First-principles data

At the PBE0-D3(BJ) level, the gas-phase reaction Mo(iPrCp)2H2 + NH3 → Mo(iPrCp)H2(NH2) + iPrCpH (remark: not checked against measurements) shows a ΔrH(298 K) of 221.8 kJ/mol and a reaction entropy change at 298 K, 1 bar of 75 J/(mol K).

According to r2SCAN-D4//PBE0-D3(BJ), the gas-phase reaction SnMe3(NHEt) → SnHMe3 + HN=CHMe (remark: not checked against measurements) has a ΔrH(298 K) of 86.7 kJ/mol.

According to r2SCAN-D4//PBE0-D3(BJ), the gas-phase reaction PH2(tBu) + H2O → PH2(OH) + isobutane (remark: not checked against measurements) has a ΔrH(298 K) of -7.4 kJ/mol.

According to PW6B95-D3(BJ)//ωB97X-D3(BJ), the bimolecular gas-phase exchange RhCl(CO)₂ + Al(C₂H₅)₃ → Rh(C₂H₅)(CO)₂ + Al(C₂H₅)₂Cl (remark: not checked against measurements) has a reaction enthalpy ΔHr (298 K) of -104.0 kJ/mol.

According to r2SCAN-D4//PBE0-D3(BJ), the gas-phase reaction RuBr3 + H2 → RuHBr2 + HBr (remark: not checked against measurements) has a ΔrH(298 K) of 53.9 kJ/mol.

At the PBE0-D3(BJ)//ωB97X-D3(BJ) level, the gas-phase ligand exchange MoO2Cl2 + SiH2I2 → MoO2ClI + SiH2ClI (remark: not checked against measurements) shows a reaction enthalpy ΔHr (298 K) of -12.3 kJ/mol.

At the CCSD(T)//ωB97X-D3(BJ) level, the bimolecular gas-phase exchange AlF₃ + TiCl₄ → AlClF₂ + TiCl₃F (remark: not checked against measurements) shows a reaction enthalpy ΔHr (298 K) of 10.7 kJ/mol.

At the r2SCAN-D4//ωB97X-D3(BJ) level, NbI₅ + SiH₄ → Nb(SiH₃)I₄ + HI (silylation, gas phase) (remark: not checked against measurements) shows a reaction enthalpy ΔHr (298 K) of 88.5 kJ/mol.